DFT results

Q: What does r2SCAN meta-GGA give for an O vacancy with added NH near the interface of amorphous Al2O3 on amorphous In3GaZn2O8 (0.4 Å into the amorphous In3GaZn2O8 from interface 1) (remark: one site in one model; a lower structure may be missing; includes a wider rearrangement of the stack; not checked against measurements)?
A: The E_bind(NH) (relative to the isolated radical, Fermi energy at the VBM of amorphous In3GaZn2O8, positive if exothermic) is 2.74 eV and the binding energy relative to an isolated NH radical (positive if bound) with the Fermi level at midgap of amorphous In3GaZn2O8 is 2.15 eV.

Q: What does r2SCAN meta-GGA give for RuAl (space group Pm-3m) (in tension along [221], other stresses relaxed) (remark: this method missed its lab check; run without spin, though a magnetic state lies lower at the highest stress; in r2SCAN an instability sets in before the peak)?
A: The theoretical tensile strength, taken at the first true-stress peak is 27.0 GPa and the normalised ideal strength σ_id/E is 0.084.

Task: estimate the r²SCAN+rVV10 result for a C atom (bonded to H and 2 C, and to 2 Mo of the surface) of intact adsorbed PhSH on bare Mo(110) (coverage 0.89 per nm²) (remark: at best metastable, as a reacted form is lower).
Answer: carbon–hydrogen bond length 1.10 Å, bonded C–C distance 1.46 Å, shortest adsorbate–surface C–Mo distance 2.46 Å, length of the longest bond from carbon to surface molybdenum 2.48 Å and height z (z = 0 at the top heavy atom of the adsorbate-free surface) 2.0 Å

Q: What does r²SCAN ΔSCF on r²SCAN+rVV10 geometries give for a C atom (in C4H10AlO; bonded to 3 H and Al) of the adsorbed product of the step N-H* + AlMe2(OiPr) → N-AlMe(OiPr)* + CH4 on AlN(10-10), with one NH2 on each top Al and one H on each top N (coverage 1.08 per nm²) (remark: its lab check passed, but had no case like this; the product may have lower forms)?
A: The E_B(C 1s) (adsorbate-free surface E_vac = 0, calibrated to one experimental line) is 287.86 eV.

Task: estimate the RPBE result for Au migration by the vacancy mechanism in C54 TiSi2 (space group Fddd) (path: the lowest for long-range travel along one line, on Ti's site, paired with a vacancy of Ti) (remark: a rival form or path lies close; not checked against measurements).
Answer: volume of migration, defined as +∂E_m/∂p 9.2 Å^3, biaxial strain sensitivity of the activation energy for migration, (001) plane, tension positive -123 meV/% and strain coefficient of the migration energy under uniaxial tension along [100] -67 meV/%

Task: estimate the HSE06-D3(BJ)//r²SCAN+rVV10 with a CCSD(T) cluster correction result for the etch step (*N)2(*NH)SiF + H2O(g) → (*N)(*NH)SiF(OH) + *NH (H2O breaking the Si-N back bond (to *N)) on β-Si3N4(0001) with a mixed termination of 6.0 OH nm⁻² and 6.0 NH nm⁻² (1.50 nm² cell) (remark: not checked against measurements; the surface is metastable, as it has a lower form).
Answer: binding energy of the reactant to the surface (negative if bound) -0.51 eV and product energy relative to the separated reactants 0.52 eV

Task: estimate the RPBE result for Si_Al at the Σ5 (310)[001] STGB of CsCl-type RhAl (one solute atom per 0.84 nm²) (remark: not checked against measurements).
Answer: ΔE_seg for the lowest-energy segregation site, bulk RhAl substitutional reference (negative = attractive) -0.51 eV

Task: estimate the CCSD(T)//ωB97X-D3(BJ) result for dissociative electron attachment to gas-phase C2F5Cl yielding C2F5⁻ + Cl (parent molecule: chloropentafluoroethane) (remark: not checked against measurements).
Answer: thermochemical threshold at 0 K 1.71 eV

Q: What does optB88-vdW//r²SCAN+rVV10 give for the reaction HfCpCl3 → Hf(C5H5)Cl2* + Cl* (HfCpCl3 = trichloro(cyclopentadienyl)hafnium) at a full inhibitor layer of acetic acid (bound by AcOH → C2H3O2* + ½ H2; 7.6 per nm²), less one molecule per cell, on clean (0001) facet of Ru (1.57 nm² cell) (remark: not checked against measurements; from a constrained structure, not a true saddle; the inhibitors move aside, over an unknown barrier)?
A: The saddle-point energy relative to the isolated reactants is 2.53 eV, the E_TS − E_IS, with the adsorbed state as initial state (IS) is 3.10 eV and the inhibitor-induced shift in transition-state energy (inhibited minus uninhibited surface, each at its best site) is 4.82 eV.

Q: What does harmonic transition-state theory on r²SCAN+rVV10//rev-vdW-DF2 give for the reaction Ir(acac)(CO)2* + O* → Ir(acac)(CO)* + CO2* on Ir(211) (acac: acetylacetonate) (remark: the same calculation in rev-vdW-DF2 missed its lab check on barriers; only an estimate, as no saddle converged)?
A: The log10 of the forward rate constant in s⁻¹ at 200 °C, per site at unit coverages is -8.6, the log10 of the forward rate constant in s⁻¹ at 300 °C, per site at unit coverages is -5.0, the log10 of the forward rate constant in s⁻¹ at 400 °C, per site at unit coverages is -2.4 and the log10 of the reverse reaction rate per site in s⁻¹ at unit coverages and 300 °C is 2.5.

Q: What does B2GP-PLYP-D3(BJ)//ωB97X-D3(BJ) give for the gas-phase dissociative electron attachment e⁻ + guan → (CH3)2NCNCH(CH3)2⁻ + NiPr (parent molecule: the neutral radical of the N,N'-diisopropyl-2-dimethylamidoguanidinato ligand) (remark: not checked against measurements)?
A: The thermochemical threshold at 0 K is 2.26 eV.

Task: estimate the LAK on r²SCAN geometries result for an O atom (bonded to 1 Ga and 2 Zn; 3.15 Å from the defect) at an O vacancy (charge 0; the missing O was bonded to 1 Ga and 2 Zn; nearest metals Zn at 1.4 Å, Ga at 1.5 Å, Zn at 2.2 Å, Ga at 3.2 Å and Ga at 3.5 Å) in amorphous Ga-Zn oxide (Ga:Zn = 1:2) (remark: such values missed their lab check; a learned potential made the glass).
Answer: electric quadrupole coupling constant C_Q of the O-17 nucleus 4.86 MHz

Q: What does PBEsol on r²SCAN+rVV10 geometries give for Hf in place of Al at the 180° domain wall on (10-10) in wurtzite AlN (the zigzag inversion boundary IDB*, at +2% biaxial strain across the polar axis, charge +1, one defect per 93 Å² of wall, wall moving held flat) (remark: not checked against measurements)?
A: The energy barrier for moving the defect-free domain wall over the same wall area is 2.288 eV.

Task: estimate the r²SCAN+rVV10 result for a freestanding (011)-oriented ZrO2 thin film 8 cation layers thick, cut from the ferroelectric orthorhombic Pca2_1 phase (polar axis c, 1×2 cell, with 1 × (F⁻ added on the positive face and O replaced by F on the negative face) per 76 Å² cell) (remark: not checked against measurements; it may have no barrier to the lower form; only metastable; the k-mesh can miss a band edge).
Answer: IP of the P+ surface 7.31 eV, ionisation energy at the polarisation's negative face 7.12 eV, EA (positive polar face) 3.39 eV, electron affinity of the negative polar surface 3.20 eV and theoretical E_gap (counting any surface states) 3.92 eV

Task: estimate the r²SCAN+rVV10 result for trisilylamine adsorbed on 4H-SiC(0001), with one OH on each top Si atom (coverage 1.02 per nm², intact) (remark: not checked against measurements; an idealized termination).
Answer: adsorption energy (negative if bound) -0.47 eV

Task: estimate the PBE0-D3(BJ)/SMD//B3LYP-D4 with 12 explicit outer waters result for the aqueous equilibrium [Hf(OH)4(H2O)2] + HNO2 ⇌ [Hf(NO2)(OH)3(H2O)3] (ligand, in any protonation state: nitrite) (remark: not checked against measurements, and ωB97M-V/SMD's mean absolute error on binding constants is 1.8 log units).
Answer: log K at 25 °C 0.1

Q: What does r²SCAN+rVV10 give for Pca2₁ HfO2 with 6.25% La on cation sites, compensated by vacancies on 1.56% of O sites ((001) film at +3% biaxial strain, one quasi-random Hf30La2O63 cell)?
A: The crystal density is 9.763 g/cm3 and the ω_eff of the polar phonons is 258 cm⁻¹.

Task: estimate the r2SCAN meta-GGA result for a freestanding [0001]-oriented nanowire, 0.79 nm in diameter, of Pd2Si (space group P-62m) (12 atoms per repeat, as Pd8Si4, 300 K, current along the wire, by projection on atomic spheres) (remark: very sensitive to the Fermi level).
Answer: proportion of the total ballistic conductance G_bal on atoms with reduced coordination 82.0 %

Task: estimate the DFT (PBEsol) result for CoSi2 (space group Fm-3m) (fluorite-type structure, under a constant hydrostatic pressure of 8 GPa, in tension along [100], other stresses relaxed, stress and strain counted from the hydrostatic state) (remark: past the first instability in r2SCAN).
Answer: tensile stress (true) at 45% extension 46.4 GPa, tensile stress (true) at 47.5% extension 47.4 GPa, tensile stress (true) at 50% extension 48.1 GPa, tensile stress (true) at 52.5% extension 48.5 GPa, tensile stress (true) at 55% extension 49.1 GPa and tensile stress (true) at 57.5% extension 49.3 GPa

Q: What does DFT (PBEsol) give for the B_Si defect in VSi2 (space group P6_222) (remark: not checked against measurements)?
A: The defect formation energy relative to the lowest-energy B site at the V-rich limit where a native defect becomes spontaneous is 0.00 eV, the defect formation energy relative to the lowest-energy B site at the Si-rich limit where a native defect becomes spontaneous is 0.83 eV and the relative formation energy of B (most stable site = 0) at chemical potentials midway between the two limits is 0.00 eV.

Task: estimate the transition-state theory on r²SCAN-D4//PBE0-D3(BJ) result for the gas-phase reaction Y(OEt)3 → Y(OH)(OEt)2 + C2H4 (remark: not checked against measurements).
Answer: log10 k∞ (s⁻¹) at 200 °C -16.3, log10 k∞ (s⁻¹) at 300 °C -11.1 and log10 k∞ (s⁻¹) at 400 °C -7.4

Q: What does optB88-vdW//r²SCAN+rVV10 give for the reaction O-H* + Ru(tmm)(CO)3 → O-Ru(CO)3(tmm·H)* (Ru(tmm)(CO)3 = tricarbonyl(trimethylenemethane)ruthenium) on amorphous MoO3 with 4.1 OH/nm² (model of the native oxide on Mo) (1.46 nm² cell) (remark: r2SCAN+rVV10 missed its lab check on barriers; one patch of a glass that a learned potential made)?
A: The E_TS − E_IS, with the adsorbed state as initial state (IS) is 0.91 eV and the saddle-point energy relative to the isolated reactants is 0.00 eV.

Task: estimate the r²SCAN+rVV10 + transition-state theory with a kT/h prefactor result for a regular Si-O bond near the interface of SiO2 on Si0.5Ge0.5(001) strained to Si (0.6 Å into the Si0.5Ge0.5 from interface 1, total charge 0, reaction: Si-O + H2 → Si-H + H-O) (remark: one path at one site in one model; the reactants have a lower arrangement; not checked against measurements).
Answer: log10 of the forward rate constant (s⁻¹) from the ZPE-corrected barrier at 125 °C -16.5 and log10 of the forward rate constant (s⁻¹) from the ZPE-corrected barrier at 400 °C -4.2

Task: estimate the r2SCAN meta-GGA result for the Co-on-Si substitutional defect at a C11b MoSi2 (112)/[1-10] symmetric tilt boundary (1.22 solute atoms per nm²) (remark: not checked against measurements).
Answer: E_seg (best site, relative to the matching site in bulk MoSi2, negative if bound) -1.10 eV

Q: What does LAK with a full core hole on r²SCAN geometries give for an O atom (neighbours Zn at 1.97 Å (which has 5 O), Zn at 1.98 Å (4 O), Zn at 2.02 Å (5 O), In at 2.21 Å (6 O)) in amorphous In-Zn oxide (In:Zn = 1:3) (defect-free, quenched sample 1, 1 eV broadening, energy scale calibrated to ZnO's measured peak) (remark: not checked against measurements; a learned potential made the glass)?
A: The absolute height of the 1st of 5 peaks in the oxygen K-edge absorption spectrum is 0.94 Mb, the O K-edge absorption cross section at the 2nd of 5 peaks is 0.81 Mb, the photoabsorption cross-section σ at the 3rd of 5 O K-edge peaks is 0.80 Mb, the O K-edge absorption cross section at the 4th of 5 peaks is 0.63 Mb and the O K-edge absorption cross section at the 5th of 5 peaks is 0.39 Mb.

Task: estimate the scalar-relativistic CCSD(T) result for the Co–In pair (neutral atoms, isolated) (lowest electronic state found, classical scattering by the repulsive part of the potential, by centre-of-mass energy) (remark: not checked against measurements; less sure, as one determinant describes the pair poorly).
Answer: σ_MT(E = 100 eV) 4.38 Å² and σ_MT(E = 300 eV) 2.72 Å²

Task: estimate the PBE0-D3(BJ) result for gaseous Ti(NMe2)3(iPr-amd) (iPr-amd: N,N'-diisopropylacetamidinato).
Answer: total dipole moment 2.28 D, HOMO energy, E_HOMO -5.43 eV, theoretical HOMO–LUMO gap 4.92 eV, zero-point correction 1286.2 kJ mol⁻¹, S⦵(298 K) 752 J/(mol K) and harmonic frequency of the mode with the highest IR intensity 2954 cm⁻¹

Task: estimate the one-shot HSE06 on r²SCAN+rVV10 orbitals and geometries result for a freestanding (001)-oriented HfO2 thin film 12 cation layers thick, cut from the ferroelectric orthorhombic Pca2_1 phase (polar axis c, 1×2 cell, with 1 × (O²⁻ added on the positive face and O²⁻ taken off on the negative face) per 52 Å² cell) (remark: this method missed its lab check; the k-mesh can miss a band edge).
Answer: depth of the bulk valence band maximum below the vacuum level of the positive polar face 8.54 eV and ionization energy from the bulk VBM at the negative polar surface 8.50 eV

Task: estimate the transition-state theory on r²SCAN+rVV10 with PBEsol's prefactor result for an isolated Rh adatom on Rh(111) biaxially stretched by 1.5% (remark: not checked against measurements; functionals disagree on its spin; the slab's magnetism may be an artefact).
Answer: rate constant k_hop(25 °C) per path, easiest direction 2.3e+09 s⁻¹, rate constant k_hop(100 °C) per path, easiest direction 9.6e+09 s⁻¹, rate constant k_hop(250 °C) per path, easiest direction 4.8e+10 s⁻¹ and rate constant k_hop(400 °C) per path, easiest direction 1.2e+11 s⁻¹

Q: What does binary-encounter-Bethe (BEB) theory on Hartree-Fock orbitals with an ωB97M-V threshold give for gaseous As(OEt)2 (name: diethoxoarsenic) (remark: not checked against measurements)?
A: The total electron impact ionisation cross-section at 8 eV is 0.0564 Å², the total electron impact ionisation cross-section at 10 eV is 0.359 Å², the total electron impact ionisation cross-section at 12 eV is 0.681 Å², the total electron impact ionisation cross-section at 15 eV is 1.88 Å², the total electron impact ionisation cross-section at 20 eV is 5.25 Å² and the total electron impact ionisation cross-section at 30 eV is 10.7 Å².

Task: estimate the r²SCAN+rVV10 result for a C atom (in C4H12NSi; bonded to 3 H and Si; one of 2 alike) of the adsorbed product of the step O-H* + SiMe2(NMe2)2 → O-SiMe2(NMe2)* + HNMe2 on amorphous SiO2 bearing 4.1 OH groups per square nanometer (coverage 0.69 per nm²) (remark: one small patch, and a learned potential made the glass; the surface is metastable, as it has a lower form; the product may have lower forms).
Answer: carbon–hydrogen bond length 1.09 Å, carbon–silicon bond length 1.85 Å and height z (z = 0 at the top heavy atom of the adsorbate-free surface) 1.9 Å

Task: estimate the HSE06+rVV10 on r²SCAN+rVV10 geometries result for one Cr atom on free-standing graphene with a divacancy (remark: the same calculation in r2SCAN+rVV10 missed its lab check).
Answer: binding energy at the global-minimum site with respect to the free atom, positive if bound 4.71 eV, energy at the top of the pass-through barrier, relative to the atom far from the sheet -4.28 eV, energy of the most strongly bound site measured from the adatom state on the pristine sheet -4.45 eV and saddle-point energy for permeation through the sheet, relative to an adatom on the pristine sheet -4.02 eV